{"formula": "orthorhombic Cd2MgSSe2(010) surface", "sg": "Cmc2_1", "case": "3.6 Å thick layer", "xc": "DFT (PBEsol)", "ionisation energy [eV]": 5.85}
{"formula": "tetragonal Al5Ni4Ru(110) surface", "sg": "P4/mmm", "case": "8.3 Å thick layer", "xc": "r2SCAN meta-GGA", "work function [eV]": 4.82}